DFT results

[PBE+D3(BJ)] Ni2SeTe (R3m), sheet, 3 layers: mean NN distance = 2.368 Å, vertical distance between the top and bottom atoms = 15.97 Å, mean interlayer d-spacing = 6.218 Å
[GGA-PBEsol] (100)-oriented tetragonal SrHfO3 surface, d_slab = 11.4 Å: mean NN distance = 2.105 Å, separation of the film's two opposite outermost atomic planes = 10.46 Å, minimum interatomic distance = 1.919 Å
[rev-vdW-DF2] GeI2 (R-3m), sheet, 1 layer: mean NN distance = 3.018 Å, vertical distance between the top and bottom atoms = 3.539 Å, a = 4.235 Å
[r²SCAN+rVV10] TlI (Cmcm), ultrathin sheet, 3 layers thick: mean NN distance = 3.303 Å, vertical distance between the top and bottom atoms = 16.54 Å, mean interlayer d-spacing = 6.445 Å
[r²SCAN] (100)-oriented ThRu2Ge2 surface (I4/mmm), d_slab = 6.4 Å: mean NN distance = 2.559 Å, separation of the film's two opposite outermost atomic planes = 4.439 Å, minimum interatomic distance = 2.357 Å
[GGA-PBE] YGa2 (P6/mmm), (11-20) surface, 10.6 Å film: mean NN distance = 2.720 Å, separation of the film's two opposite outermost atomic planes = 9.020 Å, minimum interatomic distance = 2.466 Å
[GGA-PBE] (001)-oriented MgF2 surface (Pa-3), d_slab = 5.0 Å: mean NN distance = 1.941 Å, separation of the film's two opposite outermost atomic planes = 3.915 Å, minimum interatomic distance = 1.897 Å
[GGA-PBE] V2HfTa2C5 (Imm2), (010) surface, 4.4 Å film: mean NN distance = 2.106 Å, separation of the film's two opposite outermost atomic planes = 2.727 Å, minimum interatomic distance = 2.069 Å
[GGA-PBEsol] rutile SnO2 (P42/mnm), (001) surface, 4.8 Å film: mean NN distance = 1.971 Å, separation of the film's two opposite outermost atomic planes = 3.403 Å, minimum interatomic distance = 1.957 Å
[r²SCAN] (001)-oriented ZrTi2N3 surface (Immm), d_slab = 9.2 Å: mean NN distance = 2.100 Å, separation of the film's two opposite outermost atomic planes = 7.701 Å, minimum interatomic distance = 2.034 Å
[GGA-PBEsol] (010)-oriented ZrTi2FeNi2 surface (P21/m), d_slab = 8.2 Å (remark: doubtful): mean NN distance = 2.455 Å, separation of the film's two opposite outermost atomic planes = 6.321 Å, minimum interatomic distance = 2.394 Å
[r²SCAN] (100)-oriented ReGe2 surface (C2/m), d_slab = 4.0 Å: mean NN distance = 2.496 Å, separation of the film's two opposite outermost atomic planes = 2.083 Å, minimum interatomic distance = 2.494 Å
[GGA-PBE] (110)-oriented NaS2 surface (I-42d), d_slab = 6.9 Å: mean NN distance = 2.312 Å, separation of the film's two opposite outermost atomic planes = 6.747 Å, minimum interatomic distance = 2.063 Å
[GGA-PBEsol] (010)-oriented Sr2Si surface (Pnma), d_slab = 10.2 Å: mean NN distance = 3.079 Å, separation of the film's two opposite outermost atomic planes = 8.400 Å, minimum interatomic distance = 3.016 Å
[GGA-PBEsol] (010)-oriented Al2Ga2P2AsSb surface (Cm), d_slab = 10.0 Å: mean NN distance = 2.394 Å, separation of the film's two opposite outermost atomic planes = 9.062 Å, minimum interatomic distance = 2.318 Å
[r²SCAN+D3(BJ)] Sb2OS2 (C2/m), sheet, 1 layer: mean NN distance = 2.275 Å, vertical distance between the top and bottom atoms = 3.138 Å, a = 4.046 Å, unit-cell edge length b = 10.13 Å
[GGA-PBEsol] (100)-oriented NaCuSe surface (P4/nmm), d_slab = 10.1 Å: mean NN distance = 2.553 Å, separation of the film's two opposite outermost atomic planes = 8.340 Å, minimum interatomic distance = 2.368 Å
[GGA-PBE] (100)-oriented ordered Mg0.5Zn0.5F2 surface (Cmmm), d_slab = 13.4 Å: mean NN distance = 1.998 Å, separation of the film's two opposite outermost atomic planes = 12.73 Å, minimum interatomic distance = 1.917 Å
[GGA-PBE] (10-10)-oriented AlGa2N3 surface (P-3m1), d_slab = 5.2 Å: mean NN distance = 1.890 Å, separation of the film's two opposite outermost atomic planes = 3.925 Å, minimum interatomic distance = 1.851 Å
[r²SCAN] (11-20)-oriented SrZrO2 surface (R3m), d_slab = 3.6 Å: mean NN distance = 2.186 Å, separation of the film's two opposite outermost atomic planes = 2.240 Å, minimum interatomic distance = 2.071 Å
[GGA-PBEsol] CeAl3, (111) thin film, thickness of about 10 Å, with substitution of the outermost Ce by La: mean NN distance = 2.869 Å, vertical distance between the top and bottom atoms = 7.911 Å, substituent–host NN distance in the slab = 3.071 Å
[GGA-PBEsol] (110)-oriented B2 YCu surface, d_slab = 4.8 Å: mean NN distance = 2.721 Å, separation of the film's two opposite outermost atomic planes = 2.565 Å, minimum interatomic distance = 2.721 Å
[GGA-PBE] NbWO4 (Cmmm), (100) surface, 14.1 Å film: mean NN distance = 1.980 Å, separation of the film's two opposite outermost atomic planes = 13.69 Å, minimum interatomic distance = 1.841 Å
[r²SCAN] (010)-oriented TaNbAsP surface (Imm2), d_slab = 8.5 Å: mean NN distance = 2.520 Å, separation of the film's two opposite outermost atomic planes = 6.984 Å, minimum interatomic distance = 2.463 Å
[GGA-PBE] (100)-oriented ordered Sn0.5Ge1.5Pb surface (I-4m2), d_slab = 4.5 Å: mean NN distance = 2.730 Å, separation of the film's two opposite outermost atomic planes = 3.256 Å, minimum interatomic distance = 2.675 Å
[r²SCAN] Hg2ZnTe3 (Imm2), (010) surface, 13.8 Å film: mean NN distance = 2.702 Å, separation of the film's two opposite outermost atomic planes = 11.56 Å, minimum interatomic distance = 2.619 Å
[GGA-PBEsol] NiCuAl2 (P4/mmm), (110) surface, 8.2 Å film: mean NN distance = 2.467 Å, separation of the film's two opposite outermost atomic planes = 6.325 Å, minimum interatomic distance = 2.387 Å
[GGA-PBE] (11-20)-oriented AuCu3OS surface (R3m), d_slab = 9.8 Å: mean NN distance = 2.005 Å, separation of the film's two opposite outermost atomic planes = 7.347 Å, minimum interatomic distance = 1.889 Å
[GGA-PBEsol] (100)-oriented CaLi2 surface (I4/mmm), d_slab = 9.5 Å: mean NN distance = 3.175 Å, separation of the film's two opposite outermost atomic planes = 7.898 Å, minimum interatomic distance = 3.014 Å
[GGA-PBEsol] L10 AuCu (P4/mmm), (110) surface, 12.0 Å film: mean NN distance = 2.663 Å, separation of the film's two opposite outermost atomic planes = 10.07 Å, minimum interatomic distance = 2.638 Å
[GGA-PBEsol] (110)-oriented K2RbCl3 surface (I4/mmm), d_slab = 12.7 Å: mean NN distance = 3.126 Å, separation of the film's two opposite outermost atomic planes = 9.764 Å, minimum interatomic distance = 3.090 Å
[GGA-PBE] ZrTiO4 (C2/m), (100) surface, 10.3 Å film: mean NN distance = 1.979 Å, separation of the film's two opposite outermost atomic planes = 9.090 Å, minimum interatomic distance = 1.915 Å